Computed values

r2SCAN+rVV10 predicts that the band of the Si-O stretch of OH bonded to Si (mixed with the bend of OH bonded to Si; motion of the slab's own bonds; 6 modes per cell) at the reacting site before the step Ru(chd)(CO)3 → Ru(chd)(CO)2* + CO (chd = 1,3-cyclohexadiene) on (101)-oriented alpha-cristobalite SiO2 with 4.9 Q3 Si-OH surface sites per nm² (1.6 nm² cell) (remark: such values missed their lab check in r2SCAN+rVV10) has a position of the band's lowest-lying mode in the harmonic approximation of 890 cm^-1, a harmonic wavenumber of the highest mode in the band of 956 cm^-1, a ν̃_harm (E ⊥ surface) of 919 cm^-1 and a harmonic frequency for in-plane polarization of 914 cm^-1.